## aminated m-HfO2(001) surface with bridging NH2 and bridging OH coverages of 3.8 and 3.8 nm⁻², respectively, surface Hf atom (bonded to 6 O, and to O of the adsorbate; 1.6 Å below the adsorbate-free surface's top heavy atom) beside reacted CoCp(CO)2 (turned into C7H7CoNO2 (with NH2 from the slab, on Hf)), adsorption density 0.95 nm⁻²
r2SCAN on r2SCAN+rVV10 geometries results
remark: the surface is metastable, as it has a lower form; other products may be lower
Bader charge of Hf (ground state): 2.63 e

## an extra Hf atom in hydrogenated amorphous silicon nitride (SiN:H) with 20% H, charge +2, mean over cells' lowest sites
r2SCAN meta-GGA results
remark: the glass is a bond-switching model
Bader charge of Hf: 2.45 e
net spin moment: 0.0 μB

## bare NiSi (010) substrate (Pnma axes, b < a, c), Hf atom (bonded to 4 I, and to 3 Si and 4 Ni of the surface) of intact adsorbed HfI4, adsorption density 0.89 nm⁻²
r2SCAN on r2SCAN+rVV10 geometries results
remark: the thin slab distorts; the surface is metastable, as it has a lower form; partly dissociated, with a bond stretched by over 18%; at best metastable, as a reacted form is lower
Bader charge of Hf (ground state): 1.69 e
Bader charge of Hf (with the core hole, counting its charge): 1.21 e
adsorbate's gain of Bader electrons with the core hole (which overstates the charge transfer): 1.31

## hydroxylated monoclinic ZrO2(001), with 7.5 bridging OH per nm², Hf atom (in C7H12HfNO; bonded to O, N and 5 C, and to 3 O of the surface) of the adsorbed product of the step O-Hf(C5H5)(NMe2)2* + H2O → O-Hf(C5H5)(NMe2)(OH)* + HNMe2 (earlier: HfCp(NMe2)3 binds at O-H and loses NMe2 as HNMe2), coverage 0.93 per nm²
r2SCAN on r2SCAN+rVV10 geometries results
remark: the product may have lower forms
Bader charge of Hf (ground state): 2.51 e
Bader charge of Hf (with the core hole, counting its charge): 2.53 e
adsorbate's gain of Bader electrons with the core hole (which overstates the charge transfer): 0.34

## Hf adatom on a free-standing h-BN monolayer with a 21.8° 5-7 grain boundary with N-N bonds, adsorption from the upper side, relaxed
r2SCAN+rVV10 results
Bader charge of Hf: 0.41 e
Hirshfeld moment of Hf: 1.26 μB
net spin moment: 2 μB
shortest Hf-N distance: 2.50 Å
shortest Hf-B distance: 2.52 Å